Simulation summary

crystal, space group, case, method, static dielectric constant
Sn2HfO6, "P-31m, #162", +1.2% uniaxial deformation along [0001], DFT-PBEsol, 18
Al4P3As, "Amm2, #38", -, DFT-PBEsol, 11